Computed values

| Crystal | Symmetry | System | Theory | Remark | Result | lab value |
|---|---|---|---|---|---|---|
| BaO₆SrZr₂ | Pmm2 | - | DFT-PBEsol | doubtful | harmonic average of the effective mass of holes over crystal directions 1.315 mₑ | - |
| Y3TaO7 | Cmmm | on the lattice of La3TaO7 | DFT-PBE | - | harmonic average of the effective mass of holes over crystal directions 1.633 mₑ | - |
| ordered Mo₀.₅W₀.₅Te₂ | C2/m | +1.2% uniaxial strain along [010] | rev-vdW-DF2 | doubtful | harmonic average of the effective mass of holes over crystal directions 1.438 mₑ | - |
| ClCsIRb | P4mm | -1.2% biaxial strain in the (001) plane | optB88-vdW | doubtful | harmonic average of the effective mass of holes over crystal directions 1.436 mₑ | - |
| La2O2Se | P-3m1 | -1% uniaxial strain along [0001] | DFT (LDA) | - | harmonic average of the effective mass of holes over crystal directions 1.002 mₑ | - |
| ordered Hf₀.₇₅Zr₀.₂₅O₂ | Amm2 | -0.8% uniaxial strain along [100] | DFT-PBEsol | doubtful | harmonic average of the effective mass of holes over crystal directions 1.168 mₑ | - |
| CaO₅Ti₂ | Pmmn | at 5 GPa | GFN1-xTB (tight binding) | doubtful: it relaxed to a cell whose proportions differ from the given one's by over 8% | harmonic average of the effective mass of holes over crystal directions 1.968 mₑ | - |
| GeSi2N4 | Cc | -2.25% biaxial strain in the (001) plane | DFT (LDA) | doubtful | harmonic average of the effective mass of holes over crystal directions 1.269 mₑ | - |
| CsPbClBr2 | P4/mmm | -4.5% uniaxial strain along [100] | DFT (LDA) | - | harmonic average of the effective mass of holes over crystal directions 0.091 mₑ; E_strain 18.55 meV/atom; σ_uniaxial (tensile > 0) -3.791 GPa | - |
| ordered Ge₀.₀₆₂₅Si₀.₉₃₇₅ | Amm2 | +0.5% biaxial strain in the (010) plane | DFT (r2SCAN) | - | harmonic average of the effective mass of holes over crystal directions 0.216 mₑ; E_strain 0.677 meV/atom; ⟨σ∥⟩ (tension positive) 1.083 GPa | - |
| Cu₂GaO₄Sc | P3̄m1 | -3% biaxial strain in the (0001) plane | DFT-PBEsol | doubtful | harmonic average of the effective mass of holes over crystal directions 0.906 mₑ | - |
| pre-perovskite PbTiO3 | I4/m | -0.75% biaxial strain in the (110) plane | DFT-PBE | - | harmonic average of the effective mass of holes over crystal directions 1.237 mₑ; E_strain 0.862 meV/atom; ⟨σ∥⟩ (tension positive) -1.208 GPa | - |
| Na5ClBr4 | I4/mmm | - | PBEsol+D3 | - | harmonic average of the effective mass of holes over crystal directions 1.099 mₑ | - |
| AlF₆K₂Na | Fm3̄m | +1.5% biaxial strain in the (111) plane, other dimensions held | PBE+D3 | doubtful | harmonic average of the effective mass of holes over crystal directions 4.165 mₑ | - |
| ordered AlSb₀.₅As₀.₅ | P4̄m2 | - | DFT-PBEsol | - | harmonic average of the effective mass of holes over crystal directions 0.182 mₑ | - |
| trigonal F₆GeK₂ | - | - | DFT-PBEsol | doubtful | harmonic average of the effective mass of holes over crystal directions 6.397 mₑ | - |
| C₂Li₃NaO₆ | C2/m | at 8 GPa | DFT-PBE | - | harmonic average of the effective mass of holes over crystal directions 2.050 mₑ | - |
| AlB₂GaN₄ | Cm | -1% biaxial strain in the (100) plane | r²SCAN+D3(BJ) | - | harmonic average of the effective mass of holes over crystal directions 0.743 mₑ; E_strain 3.336 meV/atom; ⟨σ∥⟩ (tension positive) -6.357 GPa | - |
| SnGe3Te4 | Cm | -0.5% biaxial strain in the (001) plane | MS2 | - | harmonic average of the effective mass of holes over crystal directions 0.191 mₑ | - |
| AgBr | F-43m | +1% biaxial strain in the (001) plane | PBEsol+D3(BJ) | - | harmonic average of the effective mass of holes over crystal directions 0.437 mₑ; E_strain 0.020 meV/atom; ⟨σ∥⟩ (tension positive) 0.033 GPa | unstrained AgBr (Fm-3m): hole mass 0.79 m_e (single crystal, polaron mass; one of two values from band anisotropy, cyclotron resonance) |
| SSeTe₅Zn₇ | Cm | - | WC | - | harmonic average of the effective mass of holes over crystal directions 0.219 mₑ | - |
| Ba₂O₆PbZr | Fm3̄m | -1.5% biaxial strain in the (111) plane | DFT-PBE | - | harmonic average of the effective mass of holes over crystal directions 1.252 mₑ | - |
| GeSi2 | P-3m1 | +2.4% uniaxial strain along [1-100] | DFT-PBE | - | harmonic average of the effective mass of holes over crystal directions 0.164 mₑ | - |
| double perovskite LiO₆ReSr₂ | Fm3̄m | +1% uniaxial strain along [111] | r²SCAN+SOC | doubtful | harmonic average of the effective mass of holes over crystal directions 1.679 mₑ | - |
| SrBiCuSe3 | Cmcm | - | PBE+D3(BJ) | doubtful | harmonic average of the effective mass of holes over crystal directions 1.166 mₑ | - |
| BeS₂Zn | R3m | +1% biaxial strain in the (0001) plane | PBE+U | - | harmonic average of the effective mass of holes over crystal directions 0.484 mₑ; E_strain 1.596 meV/atom; ⟨σ∥⟩ (tension positive) 1.623 GPa | - |
| IMg₂P | R3m | - | PBE+D3(BJ) | doubtful | harmonic average of the effective mass of holes over crystal directions 0.456 mₑ | - |
| Cd5SeTe4 | R3m | -1.2% biaxial strain in the (0001) plane | optB88-vdW | - | harmonic average of the effective mass of holes over crystal directions 0.128 mₑ | - |
| GeHf₂O₈Si | C2/m | - | mBJ | - | harmonic average of the effective mass of holes over crystal directions 2.034 mₑ | - |
| GeO₈Si₂Sn | C2 | -1.6% uniaxial strain along [100] | r²SCAN+rVV10 | - | harmonic average of the effective mass of holes over crystal directions 2.977 mₑ; E_strain 0.491 meV/atom; σ_uniaxial (tensile > 0) -0.443 GPa | - |
| ScPbPBr2 | P-6m2 | on the lattice of ScPbPI2 | r²SCAN+rVV10 | - | harmonic average of the effective mass of holes over crystal directions 1.352 mₑ | - |
| ordered K₀.₇₅Rb₀.₂₅F | Cmmm | - | DFT-PBE | doubtful | harmonic average of the effective mass of holes over crystal directions 2.966 mₑ | - |